Within a mean-field microkinetic model on optB88-vdW//rev-vdW-DF2 (worse than guessing on published processes), thermal ALD of TiSi2 on Si/Ti-terminated C54-TiSi2(131) (axes a < b < c) from Ti(CH3)2Cp2, then SiH3CH3 (doses: 10 Pa for 2 s then 100 Pa for 10 s, with 5 s purges) (remark: this model missed its lab check; the model has no sink for the precursor's carbon, so any that stays limits growth; saturation is unsure, as dense layers rebuild the surface; no growth of TiSi2, with solid C favoured; that may be false, as this functional puts deposition too far uphill) is found to have a net Si GPC at 200 °C of 0.00 atoms/nm², a net Ti GPC at 200 °C of 0.00 atoms/nm², a net Si GPC at 400 °C of 0.00 atoms/nm² and a net Ti GPC at 400 °C of 0.00 atoms/nm².